SiF₃CH₃ on Ir(111) / rev-vdW-DF2 (remark: this method missed its lab check on binding energies) / harmonic Gibbs free energy of adsorption at 10 Pa and 200 °C: 0.83 eV / harmonic Gibbs free energy of adsorption at 10 Pa and 300 °C: 1.05 eV / harmonic Gibbs free energy of adsorption at 10 Pa and 400 °C: 1.26 eV